Calculated properties

At the ωB97M-V/C-PCM//B3LYP-D4 level, the aqueous cleavage of the Si-P bond of SiF3-PH2 (a cluster model of phosphorus-doped silicon) by F⁻ (3 further explicit waters, etchant at 1 mol/L, associative path) (remark: this method missed its lab check; no saddle was found, so a constrained structure stands in for it; in ωB97M-V/SMD it lies below a neighboring minimum, so is no barrier from that side) shows a ΔG‡(TS1) vs. separated reactants (Si–F formation, 25 °C) of 42.5 kJ/mol.
At the ωB97M-V/C-PCM//B3LYP-D4 level, the aqueous cleavage of the Ge-N bond of GeF3-NH2 (a cluster model of the oxidised surface of a nitride of Ge) by H2O2 (keeping its O-O bond) (3 further explicit waters, etchant at 1 mol/L, associative path) (remark: this method missed its lab check; no saddle was found, so a constrained structure stands in for it) shows a ΔG‡(TS1) vs. separated reactants (Ge–O formation, 25 °C) of 32.9 kJ/mol.
At the PBE0-D3(BJ)/SMD//B3LYP-D4 level, the aqueous oxidation of the Si-Ge bond of Si(OH)-Ge at a corner of a ten-atom cage cut from silicon and capped with H, as on a (111) face, with Si elsewhere (a cluster model of SiGe) by H2O2 (multistep oxidation in 1 M etchant with 3 extra explicit solvent waters) (remark: this method missed its lab check; in ωB97M-V/SMD it lies below a neighboring minimum, so is no barrier from that side) shows a ΔG$_{TS1}$ referenced to the separate reactants (Si–O bond making and H transfer, T = 25 °C) of 68.9 kJ/mol.
According to ωB97M-V/SMD//B3LYP-D4, the aqueous cleavage of the Ge-O bond of GeH3-OH by water (3 further explicit waters, in pure water, associative path) (remark: this method missed its lab check; in ωB97M-V/SMD it lies below a neighboring minimum, so is no barrier from that side) has a relative Gibbs free energy of TS1 (Ge-O bond forming and 2 H transfers, 25 °C, separated reactants set to zero) of 95.8 kJ/mol.
According to PBE0-D3(BJ)/SMD//B3LYP-D4, the NH$_3$-assisted In-P hydrolysis step in aqueous etching of InP (modeled by the In(OH)$_2$(H$_2$O)-PH$_2$ cluster) (3 additional explicit water molecules, 1 M etchant, hydrolysis) (remark: this method missed its lab check; includes the metal's uptake of water; the metal may hold too few waters) has a relative Gibbs free energy of transition state 1 (H transfer, 25 °C, separated reactants = 0) of 63.6 kJ/mol.
According to ωB97M-V/C-PCM//B3LYP-D4, the aqueous oxidation of the In-N bond of In(OH)2(H2O)-NH2 (a cluster model of InN) by H2O2 (3 further explicit waters, etchant at 1 mol/L, multistep oxidation) (remark: this method missed its lab check; includes the metal's uptake of water; the metal may hold too few waters) has a ΔG$_{TS1}$ referenced to the separate reactants (In–O bond making and H transfer, T = 25 °C) of 5.6 kJ/mol.
According to LC-ωPBE-D3(BJ)/SMD//B3LYP-D4, H$_3$PO$_4$-mediated aqueous cleavage of the Si-O bond, deposited-SiO$_2$ cluster model Si(OH)$_3$-OCH$_3$ (explicit solvation by 3 further H2O, 1 mol dm⁻³ etchant, by an associative mechanism) (remark: this method missed its lab check; in ωB97M-V/SMD it lies below a neighboring minimum, so is no barrier from that side) has a ΔG‡(TS1) vs. separated reactants (Si–O formation, 25 °C) of 51.9 kJ/mol and a TS3 free energy vs. free reactants (Si-O bond rupture, 25 °C) of 50.1 kJ/mol.
At the DLPNO-CCSD(T)/CBS//B3LYP-D4 plus ωB97M-V/SMD solvation level, aqueous H$_2$O$_2$ oxidation of the Si-C bond in a Si(OH)$_2$F-CH$_3$ cluster representing low-k SiCOH (multistep oxidation in 1 M etchant with 3 extra explicit solvent waters) (remark: this method missed its lab check; in ωB97M-V/SMD it lies below a neighboring minimum, so is no barrier from that side) shows a ΔG$_{TS1}$ referenced to the separate reactants (Si–O bond making and H transfer, T = 25 °C) of 70.5 kJ/mol.
According to DLPNO-CCSD(T)/CBS//B3LYP-D4 plus ωB97M-V/SMD solvation, Si–O bond cleavage in SiF$_3$-OSiH$_3$ (a cluster model of SiO$_2$) by HF in aqueous solution (explicit solvation by 4 further H2O, 1 mol dm⁻³ etchant, by an associative mechanism) (remark: this method missed its lab check; no saddle was found, so a constrained structure stands in for it) has a ΔG$_{TS1}$ referenced to the separate reactants (Si–F bond making and H transfer, T = 25 °C) of 30.0 kJ/mol.
At the PBE0-D3(BJ)/SMD//B3LYP-D4 level, the cleavage of the Si–Si bond in the Si cluster model Si(SiH$_3$)(OH)$_2$-SiH$_3$ by aqueous HF$_2$⁻ (with 1 more explicit water and 1 M etchant, adduct-forming associative path) (remark: this method missed its lab check; the vibrations don't confirm a saddle; with so few waters the separated reactants lie too high, so the etchant seems too reactive) shows a ΔG‡(TS1) vs. separated reactants (Si–F formation, 25 °C) of 46.9 kJ/mol.
At the LC-ωPBE-D3(BJ)/SMD//B3LYP-D4 level, the H$_2$O$_2$-induced oxidation in water of the Ge–S linkage in a GeH$_2$(OH)–SGeH$_3$ cluster representing GeS$_2$ (multistep oxidation in 1 M etchant with 3 extra explicit solvent waters) (remark: this method missed its lab check) shows a ΔG$_{rel}$ of the first saddle point vs. separated reactants, new S-O bond with O-O breaking, 25 °C of 183.7 kJ/mol, a Gibbs energy of the first intermediate relative to the separated reactants (with the bond whole after the oxidant has split, 25 °C) of -56.4 kJ/mol and a Gibbs energy ΔG at 25 °C of transition state 2 (2 hydrogen transfers) referenced to infinitely separated reactants of -48.7 kJ/mol.
According to ωB97M-V/C-PCM//B3LYP-D4, the aqueous oxidation of the Si-Si bond of SiH3-SiH3 (a cluster model of silicon) by H2O2 with HCl (stepwise oxidation mechanism, with 3 additional explicit waters, etchant as a preformed complex at 1 M) (remark: this method missed its lab check; the vibrations don't confirm a saddle) has a ΔG‡(TS1) vs. separated reactants (Si–O formation, 25 °C) of 145.5 kJ/mol.
At the PBE0-D3(BJ)/SMD//B3LYP-D4 level, the scission of the Si–Si bond in the Si native oxide model cluster SiH(OSiH$_3$)(SiH$_3$)-SiH$_3$ by aqueous NH$_2$O⁻ (explicit solvation by 3 further H2O, 1 mol dm⁻³ etchant, by an associative mechanism) (remark: this method missed its lab check) shows a ΔG$_{TS1}$ referenced to the separate reactants (Si–O bond making and H transfer, T = 25 °C) of 17.4 kJ/mol, a Gibbs free energy of the first intermediate (adduct) relative to the separated reactants at 25 °C of -14.3 kJ/mol, a free energy of the second transition state (Si–Si bond breaking) with respect to the isolated reactants at 25 °C of 35.7 kJ/mol, a free energy of intermediate 2, with the bond cleaved and a new group on the centre, relative to the isolated reactants at 25 °C of 19.2 kJ/mol, a relative Gibbs energy of the third transition state (hydrogen transfer, 25 °C, separated reactants = 0) of 43.3 kJ/mol and a ΔG(separated reactants → product complex) at 25 °C of -81.8 kJ/mol.
According to r²SCAN-D4/SMD//B3LYP-D4, the wet-etch step in which aqueous HF$_2$⁻ breaks the Si-O bond of the SiO$_2$ cluster model SiF$_3$-OSiH$_3$ (no additional explicit H2O molecules, 1 mol/L etchant, associative route) (remark: this method missed its lab check; no saddle was found, so a constrained structure stands in for it; with so few waters the separated reactants lie too high, so the etchant seems too reactive) has a ΔG‡(TS1) vs. separated reactants (Si–F formation, 25 °C) of 15.7 kJ/mol.
At the PBE0-D3(BJ)/SMD//B3LYP-D4 level, the aqueous cleavage of the Ta-N bond of TaO(OH)2-NHTaO(OH)2 (a cluster model of the oxidised surface of a nitride of Ta) by HF2⁻ (3 further explicit waters, etchant at 1 mol/L, a path on which the metal first binds the new group) (remark: this method missed its lab check; includes the metal's uptake of water; the metal may hold too few waters; forms with a further bridge, which can be much lower, were left out) shows a ΔG‡(TS1) vs. separated reactants (Ta–F formation, 25 °C) of -75.6 kJ/mol, a ΔG for forming the first intermediate, with the bond unbroken and a new non-water ligand on the metal, from the separate reactants at 25 °C of -126.2 kJ/mol, a ΔG$_{TS2}$ (Ta-F bond forming + H transfer, T = 25 °C, relative to the free reactants) of -97.8 kJ/mol, a G$_{rel}$ of intermediate 2 after coordination of a new non-water ligand to the metal and before bond cleavage (25 °C, reference: separated reactants) of -151.2 kJ/mol and a TS3 free energy vs. free reactants (Ta-N bond rupture, 25 °C) of -108.1 kJ/mol.
According to PBE0-D3(BJ)/SMD//B3LYP-D4, the oxidation of the Ge–Si bond in the SiGe cluster model Ge(SiH$_3$)F$_2$-SiH$_3$ by HO$_2$⁻ in water (multistep oxidation in 1 M etchant with 3 extra explicit solvent waters) (remark: this method missed its lab check; no saddle was found, so a constrained structure stands in for it) has a ΔG‡(TS1) vs. separated reactants (Ge–O formation, 25 °C) of 19.4 kJ/mol and a TS3 free energy vs. free reactants (Ge-Si bond rupture, 25 °C) of 2.6 kJ/mol.